Computed values

Mo2 W1 (#2), +1.5% biaxial strain in the (010) plane / PET-MAD-S 1.6 (machine-learned potential) (remark: without LO-TO splitting) / ω_max(Γ) 214 cm-1
Ba1 O6 Ra1 Sn1 Zr1 (#216) / r2SCAN / average volume per atom 14.7 Å³/atom
S2 Se3 Te1 Zn6 (#1), -0.75% uniaxial strain along [001] / PBEsol / calculated band-gap energy 1.32 eV
S1 Se2 Te1 Zn4 (#6) / r2SCAN+D4 / conduction-band effective mass 0.15 m₀
Al3 As6 Ga4 P1 (#160), -3% uniaxial strain along [0001] / optB86b-vdW / calculated Eg^dir 0.709 eV
Li3 S3 Sc2 Te3 Y1 (#157), +1.6% biaxial strain in the (10-10) plane / HISS / calculated band-gap energy 2.29 eV
Br2 Cl1 I3 Rb2 Zr1 (#8), +3% uniaxial strain along [001] / LDA / strain energy 1.942 meV per atom / longitudinal stress in uniaxial tension (+) or compression (−) 0.593 GPa
CaSiSeO6 (P312) / HSE06 / average volume per atom 10.9 Å³/atom
Mg1 Rh1 Y2 (#123) / HSE06 / density of electronic states g(E) within roughly 0.2 eV on either side of the Fermi level 0.718 states/eV per atom / G_Hill 25.10 GPa / isotropic Young's modulus in the Voigt–Reuss–Hill (VRH) scheme 66.21 GPa / stiffness matrix element C11 112.7 GPa / stiffness matrix element C12 53.59 GPa / stiffness matrix element C13 48.42 GPa
Fe1 Mn1 Sn2 (#225) / HSE12s (remark: without LO-TO splitting) / ω_max(Γ) 134 cm-1
Al4 Co2 Rh1 (#166) / r2SCAN / formation energy from the elements -0.57 eV per atom
ordered Hf₀.₇₅Ti₀.₂₅N (#47) / r2SCAN / formation energy from the elements -1.88 eV per atom